First-principles data

[PET-OMat-S (machine-learned potential)] WGeSi [I4mm]: second-order elastic constant C44 = 143.1 GPa
[DFT-PBE] GeCO4 [F-43m]: average volume per atom = 15 Å³ per atom
[DFT-PBEsol] TiTaRu2 [P4/mmm], +0.5% axial strain in the [001] direction: mean lateral strain ε_lat = -0.201 %
[DFT-PBEsol] NbTa3P4 [Pm], -1.2% uniaxial strain along [100]: average volume per atom = 16 Å³ per atom
[PBE+SOC] titanium nitride (TiN) [P63/mmc]: mean density of states in a window of roughly ±0.2 eV centred on E_F = 0.544 states/eV per atom
[revPBE] LiCuPbN2 [P-4m2], P = 4 GPa: calculated electronic band gap = 0.0 eV
[DFT-PBE] BaSrPd4P4 [C2/m]: average P-site bond length (5 nearest neighbors) = 2.490 Å
[DFT-PBEsol] Ga2BP3 [Imm2], (001) biaxial strain, ε = +1.5%: d_max from Ga to its first coordination shell = 2.363 Å, perpendicular strain ε_⊥ along the (001) normal = -1.116 %
[GW (G0W0 from PBEsol)] CuPt-ordered Ga2PAs [R3m]: calculated electronic band gap = 1.8 eV [measured: GaP0.5As0.5 (alloy, F-43m): band gap 2.05 eV]
[DFT-PBE] MgAg2In [Fm-3m], -3% uniaxial strain along [111] (remark: doubtful): strain energy = 7.474 meV per atom
[DFT-r2SCAN] Ga3PAsSb [Imm2] (remark: doubtful: the result may have an error that comes from the set-up or the analysis): elastic-constant Debye temperature T_D = 310.2 K
[DFT-PBEsol] LaBiAl2O6 [R32], under biaxial strain of +3% in the (0001) plane, other dimensions fixed: average nearest-neighbor distance ⟨d_NN⟩ = 2.053 Å, shortest O–neighbor distance in the first coordination shell = 1.949 Å, d_max from O to its first coordination shell = 1.965 Å
[DFT-r2SCAN] cubic BaFeO3 [Pm-3m], ISPIN = 1: total energy with respect to the ferromagnetically initialised solution = 1841 meV per Fe atom
[DFT-PBEsol] TaNbN [P4/nmm]: mean density of states in a window of roughly ±0.2 eV centred on E_F = 0.541 states/eV per atom, G_VRH = 122.7 GPa, modulus of elasticity (Hill average) = 320.6 GPa, second-order elastic constant C11 = 465.6 GPa, second-order elastic constant C12 = 183.7 GPa, second-order elastic constant C13 = 188.1 GPa
[SevenNet-l3i5 (machine-learned potential)] WMoMnB2 [Cmmm]: compression modulus = 302 GPa
[DFT-PBE] HfTi2VSi4 [Pmmm]: ΔH_f = -0.4 eV/atom
[PW91] NiAgAl2 [R3m]: mean density of states in a window of roughly ±0.2 eV centred on E_F = 0.493 states/eV per atom, Fermi velocity averaged over the Fermi surface = 5.267 10⁵ m/s
[HSE06@PBE] HfZrS2Se2, isolated sheet, in-plane ε_xx = ε_yy = +2%: calculated lowest direct bandgap = 1.861 eV
[DFT-PBE] Hf4ZrS10, isolated sheet, uniaxial strain of +1% in the sheet plane, transverse to the shortest primitive vector: electron affinity χ = 5.2 eV
[DFT-r2SCAN] GeBi2Te4, isolated sheet, uniaxial ε = +1% along the shortest lattice translation: m_e* = 0.11 mₑ
[DFT-PBEsol] La2CoNi7Zn2 [P-6m2], +3% biaxial strain in the (0001) plane, other dimensions held: average nearest-neighbor distance ⟨d_NN⟩ = 2.528 Å, shortest Zn–neighbor distance in the first coordination shell = 2.471 Å, d_max from Zn to its first coordination shell = 2.490 Å
[DFT (LDA)] SiWO5 [Pmmm], P = 8 GPa: mean density of states in a window of roughly ±0.4 eV centred on E_F = 0.346 states/eV per atom
[DFT-PBEsol] Ga3GdO6 [Cm]: average volume per atom = 12 Å³ per atom
[DFT-PBEsol] TaTiV2O8 [Cm]: average volume per atom = 12 Å³ per atom